Simulation summary

SiO2 (amorphous), one CO molecule, saddle-point configuration at one amorphous cell's Si9O9 ring bottleneck, nearest atom 2.25 Å from the center in the gas-free matrix, minimum penetrant–matrix distance C–O 2.56 Å
functional: r2SCAN+rVV10
remark: a learned potential made the glass
net Bader charge on the molecule: -0.02 e
intramolecular bond length: 1.140 angstrom
largest shift in position of a host atom: 0.33 angstrom
deformation energy of the glass: 0.34 eV

breaking of the In-N bond in a cluster model of InN, In(OH)2(H2O)-NHIn(OH)2(H2O), on reaction with H3PO4 in the aqueous phase, 3 additional explicit waters, etchant concentration 1 mol/L, via initial coordination of the entering group to the metal
functional: ωB97M-V/C-PCM//B3LYP-D4
remark: this method missed its lab check; the metal has fewer neighbors than in many solids, so may react far more easily than its film; the metal may hold too few waters; ωB97M-V's barriers on metals are below measured ones; forms with a further bridge, which can be much lower, were left out
Gibbs free energy barrier at 25 °C (largest rise from the reactants or any preceding minimum): 82.9 kJ mol⁻¹
lg(k/s⁻¹) per bond from Eyring theory at 25 °C and c(etchant) = 1 mol/L: -1.7

non-crystalline In–Ga–Zn oxide with [In]:[Ga]:[Zn] = 1:1:2, H atom (of a hydroxyl; nearest O at 0.988 and 1.74 Å; its O has Zn at 1.92 Å (which has 4 O), Zn at 2.01 Å (4 O), In at 2.45 Å (6 O)) at interstitial H (charge +1; as a hydroxyl; nearest metals Zn at 2.3 Å, Zn at 2.5 Å, Ga at 2.5 Å, In at 2.9 Å and Ga at 3.0 Å)
functional: DFT (r2SCAN)
remark: such values missed their lab check, which had only other elements; a learned potential made the glass
NQCC C_Q for ²H: 0.224 MHz
asymmetry parameter η of the electric field gradient tensor: 0.03

substitutional Sn impurity at a lattice site 1.9 Å beneath the (100) surface of Pd
functional: rev-vdW-DF2
vertical offset of Sn above the highest atoms of the clean substrate: -1.83 angstrom
off-centre displacement of the tin atom: 0.10 angstrom
nearest-neighbor Sn–Pd distance: 2.75 angstrom
Bader charge of the tin atom: 0.96 e
maximum atomic displacement d_max in the host: 0.09 angstrom

bare Ru(0001), reaction Ru(EtCp)2 → C14H17Ru* + H* (by C-H scission; Ru(EtCp)2 = bis(ethylcyclopentadienyl)ruthenium) at a full inhibitor layer of benzaldehyde (bound by benzaldehyde → C7H5O* + ½ H2; 2.5 per nm²), 1.57 nm² cell
functional: r2SCAN+rVV10
remark: the inhibitors move aside, over an unknown barrier
Bader atomic charge of the Ru atom taking part in the reaction, at the transition state: 0.13 e
Bader atomic charge of the C atom taking part in the reaction, at the transition state: -0.25 e
Bader atomic charge of the H atom taking part in the reaction, at the transition state: -0.03 e

N on O's site in amorphous InGaZnO4, at an O site originally bonded to Ga at 1.88 Å, Ga at 1.96 Å, Zn at 2.08 Å, In at 2.28 Å
functional: hybrid DFT (HSE06)
remark: a learned potential made the glass; not checked against measurements, and a related check on crystals missed; a single hole may be bound too weakly; one site in one model
effective two-electron correlation energy (U_eff): -0.77 eV

β-Si3N4(0001), surface coverage 6.0 NH2 nm⁻² and 6.0 NH nm⁻², reaction N-SiH3* + NH3 + NH3 → N-SiH2(NH2)* + H2 + NH3 (co-reactant's ligand exchange; following N-H* + SiH3(NiPr2) → N-SiH3* + HNiPr2; the grafted Si is bonded to one NH of the surface), 1.50 nm² surface cell
functional: transition-state theory on HSE06-D3(BJ)//r2SCAN+rVV10
remark: r2SCAN+rVV10 missed its lab check on barriers
log10 of the rate constant in s⁻¹ from the adsorbed state at 100 °C: -5.4
log10 of the rate constant in s⁻¹ from the adsorbed state at 200 °C: -2.4
log10 of the rate constant in s⁻¹ from the adsorbed state at 300 °C: -0.5
log10 of the rate constant in s⁻¹ from the adsorbed state at 400 °C: 0.8

clean (111) surface of copper, reaction Ru(tmm)(CO)3 → Ru(tmm)(CO)2* + CO* (Ru(tmm)(CO)3 = tricarbonyl(trimethylenemethane)ruthenium) at a full inhibitor layer of butylphosphonic acid (bound by BuPO3H2 → PC4H10O3* + ½ H2; 5.4 per nm²), 1.48 nm² supercell
functional: r2SCAN+rVV10
remark: a surface atom is drawn up, over an unknown barrier; an unconfirmed saddle; the inhibitors move aside, over an unknown barrier
Bader atomic charge of the Cu atom taking part in the reaction, at the transition state: 0.54 e
Bader atomic charge of the Ru atom taking part in the reaction, at the transition state: 0.69 e
Bader atomic charge of the C atom taking part in the reaction, at the transition state: 0.94 e

gas-phase dissociation SeMeBr → SeBr + CH3
functional: r2SCAN-D4//ωB97X-D3(BJ)
remark: not checked against measurements
energy required to break the bond at T = 0 K: 2.35 eV

non-crystalline In–Ga–Zn oxide with [In]:[Ga]:[Zn] = 1:1:4, O atom (bonded to 1 In and 3 Zn; 3.30 Å from the defect) at an O vacancy holding one H (charge +1; as H on metal; the missing O was bonded to 1 In, 1 Ga and 1 Zn; nearest metals In at 1.8 Å, Zn at 2.5 Å, Ga at 2.6 Å, In at 3.2 Å and Zn at 3.4 Å)
functional: DFT (r2SCAN)
remark: such values missed their lab check; a learned potential made the glass; the sign means little, as η is near 1
¹⁷O quadrupole coupling constant (C_Q): 1.31 MHz
asymmetry parameter η of the electric field gradient tensor: 0.90

diamond cubic Si, C–N defect pair (C_i–N_i), Q = 0, S = 1/2, point group ~Cs
functional: r2SCAN on HSE06 geometries
spin population summed over all C atoms: 0.55 electrons
spin population summed over all N atoms: 0.00 electrons
spin population summed over all Si atoms: 0.45 electrons

4H-CSi in P63mc, #186, Hg at the Si position, at the h site of Si, total magnetic moment 1 μ_B for q = -1 and 0 μ_B for q = -2
functional: DFT (r2SCAN)
mass-weighted lattice relaxation ΔQ between the -1 and -2 charge states: 0.83 amu^½ Å
ΔR_max between charge states -1 and -2: 0.04 angstrom

gas-phase dissociative electron attachment e⁻ + GaEt3 → GaEt2⁻ + C2H5
functional: B2GP-PLYP-D3(BJ)//ωB97X-D3(BJ)
remark: not checked against measurements
reaction threshold energy from thermochemistry at 0 K: 1.96 eV

polar o-ZrO2 with 25% of the cations replaced by Ce, at zero stress, single quasirandom Zr24Ce8O64 supercell without domain walls, tensor axes: 1 long axis, 3 along P (P = 0 in fluorite)
functional: DFT (PBEsol)
remark: not checked against measurements; the polar phase is strongly distorted; functionals disagree widely
d33 piezoelectric coefficient: -1.6 pm/V
d33,f (clamped film, along c): 0.74 pm/V

clean InAs(110) surface, reaction Si (adatom) + In (top layer) → Si (top layer) + In (adatom) (an adatom's exchange into the top layer), 1.57 nm² surface cell
functional: HSE06-D3(BJ)//r2SCAN+rVV10
remark: not checked against measurements
reaction energy, E(products) − E(reactants): -1.14 eV

amorphous HfO2 with 6.7 OH/nm², reaction [C6H6N]* + MoO2Cl2 → Cl* + [C6H6N]MoO2Cl at a full inhibitor layer of aniline (bound by aniline + OH* → C6H6N* + H2O; 4.2 per nm²), less one molecule per cell,, 1.19 nm² supercell
functional: HSE06-D3(BJ)//r2SCAN+rVV10
remark: not checked against measurements; from a constrained structure, not a true saddle; one patch of a glass that a learned potential made; the constraint may raise the top
transition-state level, with the zero of energy at the separated reactants: -0.05 eV
ΔE‡ (from the adsorbed state): 1.23 eV

gaseous C6F5, name: pentafluorophenyl radical
functional: ωB97M-V//ωB97X-D3(BJ)
C 2p character of the excess-electron orbital in the relaxed anion: 69 %
C 2s character of the excess-electron orbital in the relaxed anion: 21 %
F 2p character of the excess-electron orbital in the relaxed anion: 5 %
fraction of the relaxed anion's excess-electron orbital outside the occupied free-atom shells: 4 %
RMS radius of the excess-electron orbital in the relaxed anion: 1.4 angstrom

pristine tungsten (100) surface, one impact of a neutral 15 eV He atom, incident along the normal, on a line that passes 1.16 Å from W at the top and 1.63 Å from W at the top, slab at 0 K
functional: r2SCAN molecular dynamics
remark: not checked against measurements; one trajectory, not a mean
number of the slab's bonds left broken (between the atoms that remain, after relaxing): 0.00

H-covered InP(001)-2×2, reaction H(g) + H* → H2(g) (abstraction by a radical) at a surface P atom, one H on each dimer, 1.39 nm² cell
functional: RPBE//r2SCAN+rVV10
remark: not checked against measurements
overall reaction energy, from separated reactants to separated products: -1.40 eV
E(adsorbed products) − E(separated reactants), before desorption: -1.36 eV
E_des (product): -0.04 eV

orthorhombic Hf0.5Zr0.5O2 between W(001) electrodes with 6.0 more O per nm², O atom (bonded to 1 Al at 1.80 Å, 1 W at 2.01 Å and 1 Zr at 2.20 Å; bonded to the added Al; 1.9 Å into the orthorhombic Hf0.5Zr0.5O2 from the electrode's outer plane that the polarization points towards) at Al on Zr's site (3.1 Å into the orthorhombic Hf0.5Zr0.5O2 from the electrode's outer plane that the polarization points towards) in a stack
functional: LAK ΔSCF on r2SCAN geometries
remark: atoms' shifts narrowly missed their lab check; one small model of the interface; the stack has a lower, rebuilt form; the shift's zero is unsure by a few tenths of an eV
core-level O 1s binding-energy shift (relative to the mean line 3 to 5.5 Å from the metal in the orthorhombic Hf0.5Zr0.5O2 without the defect): -0.50 eV

Si(111) with an overlayer of SiO2, O atom (bonded to 1 H at 0.97 Å and 2 Si at 1.75 to 1.86 Å; bonded to the added H; 1.0 Å into the amorphous SiO2 from the interface) at interstitial H (charge +1; 1.2 Å into the amorphous SiO2 from the interface) in a stack
functional: hybrid DFT (HSE06)
remark: one small model of the interface; a lower structure may be missing
oxygen partial atomic charge (IAO scheme, ground state): -0.74 e

m-ZrO2 (100) slab in vacuum (P21/c, 5 cation layers), without adsorbed species
functional: r2SCAN+rVV10
remark: not checked against measurements
average bond length d_avg in cation layer 1 counted from the side where the vacuum level is higher: 2.086 angstrom
average bond length d_avg in cation layer 2 counted from the side where the vacuum level is higher: 2.140 angstrom
average bond length d_avg in cation layer 3 counted from the side where the vacuum level is higher: 2.142 angstrom
average bond length d_avg in cation layer 4 counted from the side where the vacuum level is higher: 2.157 angstrom
average bond length d_avg in cation layer 5 counted from the side where the vacuum level is higher: 2.054 angstrom

adsorbed gold atom on freestanding single-layer MoS2 (2H phase) under a biaxial tensile strain of 2%
functional: hybrid DFT (HSE06)
remark: such values missed their lab check
trap level Et − Ev (+1/0): 0.67 eV
trap depth Ec − Et (+1/0): 1.09 eV
position of the +1/0 defect transition level relative to E_vac: -5.61 eV

amorphous In-Ga-Zn oxide (In:Ga:Zn = 2:2:1), O atom (neighbours Ga at 1.86 Å (which has 5 O), Ga at 1.88 Å (4 O), Zn at 2.13 Å (5 O)), defect-free, quenched sample 2
functional: DFT (r2SCAN)
remark: not checked against measurements; a learned potential made the glass
initial-state ΔBE(O 1s) vs. the O mean in the defect-free film: -0.74 eV

the reaction Ti(CH3CH(CH3)O)* + H* → Ti* + CH3CH(CH3)OH* on Si-terminated C49-TiSi2(021) (axes a < c < b)
functional: harmonic transition-state theory on rev-vdW-DF2
remark: this method missed its lab check on barriers; only an estimate, as no saddle converged
log10 of the forward rate constant in s⁻¹ at 200 °C, per site at unit coverages: -11.6
log10 of the forward rate constant in s⁻¹ at 300 °C, per site at unit coverages: -7.3
log10 of the forward rate constant in s⁻¹ at 400 °C, per site at unit coverages: -4.3
base-10 logarithm of the per-site reverse rate constant in s⁻¹ at 300 °C and unit coverages: 10.3

H atom adsorbed on Rh(111) at a H precoverage of 7.6 nm⁻², surface cell area 1.57 nm²
functional: RPBE//rev-vdW-DF2
remark: the same calculation in rev-vdW-DF2 missed its lab check on clean surfaces
formation energy referenced to gas-phase H2: -0.34 eV

SiGe:Sb (F-43m, N_Sb = 3.7×10²⁰ cm⁻³, 1.56% of Si sites), non-SOC calculation, ordered alloy host at its undoped r2SCAN lattice constants, periodic neutral impurity array
functional: HSE06 on r2SCAN geometries
remark: not checked against measurements
Fermi level position above the CBM: 0.153 eV

gaseous AsFCl2, name: dichlorofluoroarsine
functional: ωB97X-D3(BJ)
charge on the As atom from Hirshfeld population analysis (HPA): 0.43 e
charge on the F atom from Hirshfeld population analysis (HPA): -0.19 e
Hirshfeld charge on each Cl atom: -0.12 e

CH3CH2CH2CH adsorbed on the Si-terminated (112) surface of tetragonal WSi2
functional: optB88-vdW//rev-vdW-DF2
remark: the same calculation in rev-vdW-DF2 missed its lab check
formation energy relative to CH4(g) and H2(g): 2.20 eV

calcium and titanium co-doped zinc blende GaN, 12.5 at.% Ca and 12.5 at.% Ti on the cation sublattice, fully relaxed Ga36Ca6Ti6N48 supercell, one special quasi-random structure
functional: r2SCAN+rVV10
average Bader charge per Ga atom: 1.63 e
average Bader charge per Ti atom: 2.01 e
average Bader charge per Ca atom: 1.44 e
average Bader charge per N atom: -1.65 e

B at the Ru(0001)/O-terminated α-quartz SiO2(0001) coincidence interface, area per solute 0.82 nm², supercell with 13:4 surface cells, rotation angle 13.9°, in-plane strains in SiO2 of -0.9% and -0.9%
functional: DFT (r2SCAN)
remark: not checked against measurements; an idealized interface, with no sites tried inside the SiO2; the fracture surfaces are metastable; the bare oxygen-rich face may have a lower form
E_seg^FS, interstitial solute from bulk Ru to the Ru fracture surface (negative = bound): -1.19 eV

non-crystalline In–Ga–Zn oxide with [In]:[Ga]:[Zn] = 1:3:2, O atom (bonded to 2 Ga and 1 Zn; 2.43 Å from the defect) at an O vacancy holding one H (charge -1; as H on metal; the missing O was bonded to 2 In, 1 Ga and 1 Zn; nearest metals In at 2.0 Å, In at 2.2 Å, Ga at 2.2 Å, Zn at 2.3 Å and Ga at 3.5 Å)
functional: HSE06 on r2SCAN geometries
remark: such values missed their lab check; a learned potential made the glass; metals trap two of the electrons, and in HSE06 such forms are almost never as stable as charge +1
¹⁷O quadrupole coupling constant (C_Q): 5.23 MHz